The band of the rock of CH3 bonded to N (mixed with the antisymmetric deformation of CH3 bonded to N; the highest in wavenumber of 3 such; one mode per cell) at the reacting site after the step Si-H* + Mo(NtBu)2(NMe2)2 → Si-Mo(NtBu)2(NMe2)* + HNMe2 on Si(100)-(2×1) with the dangling bond of each dimer atom saturated by H (cell covering 1.2 square nanometres) was studied in r2SCAN+rVV10 (remark: the product may have lower forms), where its share of the named motion in the band equals 63 %. Within r2SCAN+rVV10, the band of the bend of CH bonded to two C and Mo (the 3rd highest in wavenumber of 3 such; 2 modes per cell) at the reacting site after the step C5H5* → C5H4* + H* (earlier: Cp is adsorbed alone) on bare Mo(110) surface (cell covering 1.1 square nanometres) (remark: the product may have lower forms) is found to have a share of the named motion in the band of 66 %. Within r2SCAN+rVV10, the band of the bend of OH bonded to Si (mixed with the Si-O stretch of OH bonded to Si; motion of the slab's own bonds; 2 modes per cell) at the reacting site before the step O-H* + Mo(NtBu)2(NMe2)2 → O-Mo(NtBu)2(NMe2)* + HNMe2 on (101) surface of α-cristobalite SiO2 with 4.9 Q³ silanols/nm² (cell covering 1.6 square nanometres) is found to have a share of the named motion in the band of 60 %. The band of the bend of CH bonded to two C and Ru (the 5th highest in wavenumber of 7 such; one mode per cell) at the reacting site after the step Ru(chd)(CO)3 → Ru(chd)(CO)2* + CO (chd = 1,3-cyclohexadiene) on β-Si3N4(0001) surface terminated with 6.0 NH2 and 6.0 NH per nm² (cell covering 1.5 square nanometres) was studied in r2SCAN+rVV10 (remark: the product may have lower forms), where its share of the named motion in the band equals 69 %. The band of the bend of CH bonded to two C and Ru (mixed with the C-C stretch of CH bonded to two C and Ru; C-C stretch of CH bonded to two C; the 4th highest in wavenumber of 6 such; 2 modes per cell) at the reacting site before the step C5H5* + H* → CpH (earlier: CpH dissociates at a bond to H) on bare Ru(0001) surface (cell covering 1.0 square nanometres) was studied in r2SCAN+rVV10, where its share of the named motion in the band equals 40 %. Within r2SCAN+rVV10, the band of the antisymmetric Hf-O stretch of OH bonded to two Hf (one mode per cell) at the reacting site after the step O-H* + O-MoO2Cl* → (O)2MoO2* + HCl (earlier: MoO2Cl2 binds at O-H and loses Cl as HCl) on hydroxylated monoclinic HfO2(001), with 7.6 bridging OH per nm² (1.1 nm² cell) (remark: the product may have lower forms; less sure, as it couples to atoms that were held) is found to have a share of the named motion in the band of 79 %. Within r2SCAN+rVV10, the band of the bend of OH bonded to two Al and Zn (the 3rd highest in wavenumber of 3 such; 2 modes per cell) at the reacting site after the step O-SiMe3* + ZnEt2 → O-ZnEt* + SiMe3Et (earlier: SiMe3(NMe2) binds at O-H and loses NMe2 as HNMe2) on hydroxylated α-Al2O3(0001) with a bridging OH density of 15.3 nm⁻² (cell covering 1.4 square nanometres) (remark: the product may have lower forms) is found to have a share of the named motion in the band of 79 %.